Calculations on the reaction O-H* + TaCl5 → O-TaCl4* + HCl (first ligand exchange) on hydroxylated α-Al2O3(0001) surface (15.3 bridging OH nm⁻²) (surface cell area 1.37 nm²) with r2SCAN+rVV10 (remark: this method missed its lab check on barriers; a lower path may exist) yield a barrier height with respect to an intermediate of 0.87 eV, a transition-state energy relative to the separated reactants of -0.81 eV, a reverse barrier from an intermediate of 0.67 eV and an overall energy barrier including desorption (largest rise from any state to a later one) of 0.94 eV.

Calculations on a Zn atom (bonded to 4 O; 3.62 Å from the defect) at an O vacancy (charge 0; the missing O was bonded to 4 Zn; nearest metals Zn at 1.5 Å, Zn at 1.9 Å, Zn at 2.2 Å, Zn at 2.3 Å and Zn at 3.3 Å) in amorphous indium zinc oxide with an atomic In:Zn ratio of 1:3 with r2SCAN meta-GGA (remark: not checked against measurements; a learned potential made the glass; includes a lasting rearrangement of the glass; with the core hole its sign may differ) yield an initial-state Zn 1s core-level binding energy shift relative to the Zn average in the defect-free film of 0.00 eV and a Zn 1s binding energy shift in the initial-state approximation, relative to the same atom without the defect of 0.03 eV.

With DD-r2SCAN + one-dimensional multiphonon theory with HSE06 coupling, we obtain for a Nb dopant on a Si site in beta-silicon nitride (net magnetization 2 μB (q = -1), 1 μB (q = -2)) (remark: such values missed their lab check badly, and real capture can be far faster) a σn (direct multiphonon, 300 K, q = -1) of 3.9e-17 cm².

Calculations on gaseous YH(NHMe)2 (name: hydridobis(methylamido)yttrium) with r2SCAN-D4//ωB97X-D3(BJ) (remark: not checked against measurements) yield a vertical ionization potential of 7.59 eV, an adiabatic ionization energy (AIE) of 7.32 eV, an adiabatic electron affinity of 0.48 eV and a vertical electron detachment energy of the anion of 0.73 eV.

Calculations on wurtzite AlN with Mg on 16.7% of the cation sites and Ta on 8.33% of the cation sites ((0001) film at +2% biaxial strain, one quasi-random Al36Mg8Ta4N48 cell, uniform polarization reversal through the layered hexagonal structure) with HSE06 on r2SCAN+rVV10 geometries yield a calculated energy gap (at the transition state) of 1.58 eV.

With DFT (PBEsol), we obtain for the Σ57 (227)[1-10] symmetric tilt grain boundary in fcc Al (remark: the same calculation in r2SCAN missed its lab check) a σGB (grain boundary energy) of 0.391 J m⁻².

Calculations on substitutional Cl at the O site in a-InGaZnO with In:Ga:Zn = 3:2:1 with r2SCAN meta-GGA (remark: a learned potential made the glass; not checked against measurements) yield a SD over sites of the energy of incorporation from ½Cl2 into an existing oxygen vacancy (charge 0 before, +1 after, Fermi level at the conduction band edge) of 0.70 eV and a SD over sites of the energy of incorporation from ½Cl2 into an existing oxygen vacancy (charge +2 before, +1 after, Fermi level at the conduction band edge) of 0.62 eV.

With HSE06 on r2SCAN geometries, we obtain for an O atom (bonded to 2 In and 1 Ga at 1.83 to 2.12 Å) in a-InGaZnO (In:Ga:Zn = 3:1:1) (quenched structure 2, no defects) (remark: such values missed their lab check; a learned potential made the glass) a ¹⁷O quadrupolar coupling constant C_Q of 6.01 MHz.

With HSE06-D3//r2SCAN+rVV10, we obtain for AlMeCl2 adsorbed on bare anatase TiO2(101) (coverage 0.86 per nm², intact) (remark: not checked against measurements; counts from the monomer, though the vapour can be largely dimers) a ΔE_ads (negative means binding) of -2.70 eV.

With HSE06 on r2SCAN geometries, we obtain for a Ga atom (bonded to 4 O; 3.08 Å from the defect) at an O vacancy holding one H (charge -1; as H on metal; the missing O was bonded to 2 Ga and 1 Zn; nearest metals Ga at 1.9 Å, Zn at 2.1 Å, Ga at 2.7 Å, Ga at 3.1 Å and Zn at 3.4 Å) in amorphous InGaZnO4 (a-InGaZnO4) (remark: such values missed their lab check; a learned potential made the glass; it may ionize in a larger cell; metals trap two of the electrons, and in HSE06 such forms are almost never as stable as charge +1) a quadrupole interaction constant C_Q of the ⁷¹Ga nucleus of -14.4 MHz.

Calculations on the As + Bi system (two neutral atoms in free space) (collision: head-on, energy: CM frame, electronic state: lowest found) with scalar-relativistic ωB97M-V (remark: not checked against measurements; lacks spin-orbit coupling, which matters here) yield an apsis of the collision at 1 eV of 1.911 Å, an apsis of the collision at 3 eV of 1.839 Å, an apsis of the collision at 10 eV of 1.680 Å, an apsis of the collision at 30 eV of 1.467 Å and an apsis of the collision at 100 eV of 1.192 Å.

With r2SCAN meta-GGA, we obtain for substitutional F at the O site in a-InGaZnO with In:Ga:Zn = 2:1:3 (O site with Ga–O = 1.89 Å and In–O = 2.09, 2.19 Å before defect formation, EF = E_CBM, chemical potentials from ½F2 and ½O2) (remark: a learned potential made the glass; not checked against measurements; one site in one model; may include the glass's own relaxation; in a larger cell the conduction band may take its electrons) an E_f (q = -1) of 1.10 eV.